Simulation summary

We ran PBEsol on r2SCAN+rVV10 geometries on a free-standing (111) slab of polar orthorhombic (Pca21) HfO2 with 3 cation layers (P ∥ c, F⁻(ads) on the P+ face and substitutional F_O on the P− face, 1 of each per 45 Å² cell) (remark: not checked against measurements) and found that its surface energy γ (mean of both faces, relative to the crystal and free HF and H2O at 0 K) is 0.85 J/m2, its E − E_ref (ref.: bulk monoclinic P21/c with isolated HF and H2O at 0 K) is 458.3 meV per cation, its energy of the parent bulk crystal relative to the bulk monoclinic (P21/c) phase is 60.0 meV per cation, its reaction energy ΔEr of the bare film with HF, releasing H2O, per pair of charges placed on the faces (negative if exothermic) is -2.765 eV and its vacuum level difference between the polar faces (positive minus negative) is 0.50 eV.